Computed values

r2SCAN run on nickel monosilicide (NiSi) (space group Pnma, #62), MnP prototype, b < a < c setting, uniaxial deformation normal to the (010) plane, in-plane lattice fixed (remark: past the first instability in r2SCAN) finished: spacing of the Si-Si neighbours stretched most by the load at 15% strain in tension = 2.919 Å, spacing of the Si-Si neighbours stretched most by the load at 18% strain in tension = 2.984 Å, spacing of the Si-Si neighbours stretched most by the load at 21% strain in tension = 3.058 Å, spacing of the Si-Si neighbours stretched most by the load at 24% strain in tension = 3.140 Å, spacing of the Si-Si neighbours stretched most by the load at 27% strain in tension = 3.232 Å, spacing of the Si-Si neighbours stretched most by the load at 30% strain in tension = 3.341 Å
r2SCAN run on Si (space group Fd-3m), ordered alloy with N on 1 of 16 Si sites, neutral Si15N cell of symmetry R3m, in shear on (111) along [11-2], other stresses relaxed (remark: the cell distorts with no load, and only one orientation of that was followed) finished: interatomic distance of the Si-Si neighbours stretched most by the load at 0% strain in shear = 2.342 Å, interatomic distance of the Si-Si neighbours stretched most by the load at 1.4% strain in shear = 2.343 Å, interatomic distance of the Si-Si neighbours stretched most by the load at 3.5% strain in shear = 2.344 Å, interatomic distance of the Si-Si neighbours stretched most by the load at 7% strain in shear = 2.348 Å, interatomic distance of the Si-Si neighbours stretched most by the load at 10.5% strain in shear = 2.355 Å, interatomic distance of the Si-Si neighbours stretched most by the load at 12.2% strain in shear = 2.359 Å
r2SCAN run on cobalt disilicide (CoSi₂) (space group Fm-3m, #225), cubic fluorite, shear plane (110), shear direction [001], all other σij = 0 (remark: the structure may change to another form before the highest stress; past the first instability in r2SCAN) finished: interatomic distance of the Si-Si neighbours stretched most by the load at 28% strain in shear = 3.119 Å, interatomic distance of the Si-Si neighbours stretched most by the load at 31.5% strain in shear = 3.177 Å, interatomic distance of the Si-Si neighbours stretched most by the load at 35% strain in shear = 3.247 Å, interatomic distance of the Si-Si neighbours stretched most by the load at 38.5% strain in shear = 3.339 Å, interatomic distance of the Si-Si neighbours stretched most by the load at 42% strain in shear = 3.894 Å
r2SCAN run on titanium disilicide (TiSi₂) (space group P6₂22, #180), C40-type structure, tensile axis [2-1-10], uniaxial stress state finished: spacing of the Si-Si neighbours stretched most by the load at 12.5% strain in tension = 3.149 Å, spacing of the Si-Si neighbours stretched most by the load at 15% strain in tension = 3.296 Å, spacing of the Si-Si neighbours stretched most by the load at 17.5% strain in tension = 3.451 Å